Simulation summary

[r2SCAN meta-GGA] Hf₄AgAu (P4/mmm, #123): average Ag Bader charge = -1.19 e, average Au Bader charge = -1.50 e
[r²SCAN+rVV10] AuCrTe₄ (P2/m, #10): average Au Bader charge = -0.26 e, average Cr Bader charge = 0.98 e, average Te Bader charge = -0.18 e
[r²SCAN+U] GaNpSn2Br8 (P2/m): average Ga Bader charge = 0.70 e, average Np Bader charge = 2.00 e, average Sn Bader charge = 1.23 e, average Br Bader charge = -0.64 e
[r2SCAN meta-GGA] Sr₂NpO₂N₂ (I4/mmm, #139): average Sr Bader charge = 1.58 e, average Np Bader charge = 2.43 e, average O Bader charge = -1.35 e, average N Bader charge = -1.44 e
[r2SCAN meta-GGA] Nb₂PdPt₆ (C2/m, #12): average Nb Bader charge = 1.64 e, average Pd Bader charge = -0.23 e, average Pt Bader charge = -0.51 e
[r2SCAN meta-GGA] LaAuAl₅ (P4/mmm, #123): average La Bader charge = 0.93 e, average Au Bader charge = -3.68 e, average Al Bader charge = 0.55 e
[r²SCAN+rVV10] Ba₂AlSbAs (P2₁/m, #11): average Ba Bader charge = 1.27 e, average Al Bader charge = 1.18 e, average Sb Bader charge = -1.79 e, average As Bader charge = -1.93 e
[r2SCAN meta-GGA] EuMg₅As₄ (P-3m1, #164): average Eu Bader charge = 1.38 e, average Mg Bader charge = 1.61 e, average As Bader charge = -2.35 e
[r²SCAN+rVV10] C₇H₆BNO₂ (P2₁/c, #14): average C Bader charge = 0.04 e, average H Bader charge = 0.27 e, average B Bader charge = 2.31 e, average O Bader charge = -1.45 e, average N Bader charge = -1.34 e
[r²SCAN+rVV10] Li₂ThI₆ (P-31c, #163): average Li Bader charge = 0.91 e, average Th Bader charge = 2.25 e, average I Bader charge = -0.68 e
[r2SCAN meta-GGA] Rh₂Cu₃Zn₃ (Pmmm, #47): average Rh Bader charge = -0.54 e, average Cu Bader charge = 0.02 e, average Zn Bader charge = 0.34 e
[r2SCAN meta-GGA] NaVN₂ (I-42d, #122): average Na Bader charge = 0.86 e, average V Bader charge = 1.98 e, average N Bader charge = -1.42 e
[r2SCAN meta-GGA] WRu3Ga2 (P4/mmm): average W Bader charge = 0.83 e, average Ru Bader charge = -0.64 e, average Ga Bader charge = 0.54 e
[r2SCAN meta-GGA] La₃TaO₇ (Cmmm, #65): average La Bader charge = 2.16 e, average Ta Bader charge = 3.04 e, average O Bader charge = -1.36 e
[r²SCAN+rVV10] BaGaBi (P6₃mc, #186): average Ba Bader charge = 1.22 e, average Ga Bader charge = -0.30 e, average Bi Bader charge = -0.92 e
[r²SCAN+U] pyroxene NaMnGe₂O₆: average Na Bader charge = 0.89 e, average Mn Bader charge = 1.90 e, average Ge Bader charge = 2.50 e, average O Bader charge = -1.30 e
[r²SCAN+rVV10] BaSrCuGe (R3m, #160): average Ba Bader charge = 0.93 e, average Sr Bader charge = 0.81 e, average Cu Bader charge = -0.49 e, average Ge Bader charge = -1.25 e
[r2SCAN meta-GGA] Co₂NiSb₆ (P-31m, #162): average Co Bader charge = -0.34 e, average Ni Bader charge = -0.25 e, average Sb Bader charge = 0.16 e
[r²SCAN+rVV10] NaTlPb₂I₆ (R3, #146): average Na Bader charge = 0.87 e, average Tl Bader charge = 0.60 e, average Pb Bader charge = 1.03 e, average I Bader charge = -0.59 e
[r2SCAN meta-GGA] YFeCuSi₂ (I-4m2, #119): average Y Bader charge = 1.70 e, average Fe Bader charge = -0.17 e, average Cu Bader charge = -0.41 e, average Si Bader charge = -0.56 e
[r²SCAN+rVV10] AuScSnSe₃ (Pnma, #62): average Au Bader charge = -0.16 e, average Sc Bader charge = 1.80 e, average Sn Bader charge = 1.04 e, average Se Bader charge = -0.89 e
[r2SCAN meta-GGA] MnNi₄Pt₄ (I4/mmm, #139): average Mn Bader charge = 0.92 e, average Ni Bader charge = 0.27 e, average Pt Bader charge = -0.50 e
[r2SCAN meta-GGA] Y₈IrAu₂ (C2/m, #12): average Y Bader charge = 1.24 e, average Ir Bader charge = -3.74 e, average Au Bader charge = -3.09 e
[r2SCAN meta-GGA] Zr₆GaBi (Pm-3, #200): average Zr Bader charge = 0.52 e, average Ga Bader charge = -1.54 e, average Bi Bader charge = -1.55 e